pristine Si(001)(2×1), band of the scissor of SiH2 bonded to C and Si (one mode per cell) at the reacting site after the step SiH3CH3(g) → SiH2CH3* + H* (at the two atoms of one dimer (bare Si and bare Si)), computational cell 2.4 nm² in area by r2SCAN+rVV10 (remark: not checked against measurements; this method's intensities are noisy on Si and Ge, and weak ones by twofold or more; the product may have lower forms) => infrared intensity per cell for polarization perpendicular to the surface 0.2 km/mol
amorphous SiO2 with 4.1 OH/nm², band of the O-H stretch of weakly hydrogen-bonded OH bonded to Si (one mode per cell), computational cell 1.5 nm² in area by rev-vdW-DF2 (remark: not checked against measurements; one small patch, and a learned potential made the glass) => infrared intensity per cell for polarization perpendicular to the surface 7.7 km/mol
β-Si3N4(0001) with 6.0 NH2 and 6.0 NH per nm², band of the Si-N stretch of NH2 bonded to Hf and Si (mixed with the motion of the slab's own bonds; 4 modes per cell) at the reacting site before the step N-HfCl3* + NH3 → N-HfCl2(NH2)* + HCl (earlier: HfCl4 binds at N-H and loses Cl as HCl), 1.5 nm² cell by DFT (PBEsol) (remark: not checked against measurements; rough, from few k-points) => infrared band strength per cell, summed over the two in-plane axes 900 km/mol
hydroxylated α-Al2O3(0001), with 15.3 bridging OH per nm², band of the antisymmetric C-H stretch of CH3 bonded to Si (6 modes per cell) at the reacting site after the step O-H* + SiMe3Cl → O-SiMe3* + HCl, 1.4 nm² cell by HSE06-D3(BJ) (remark: not checked against measurements; the product may have lower forms) => infrared intensity per cell for polarization perpendicular to the surface 23 km/mol